La2Si3N4O3 (P-421m): theory against experiment

Lattice constant c: calculated: PBEsol 5.101 Å; PBE 5.166 Å | lab: 5.11 Å
Lattice constant a: calculated: PBE 7.828 Å; PBEsol 7.768 Å | lab: 7.89 Å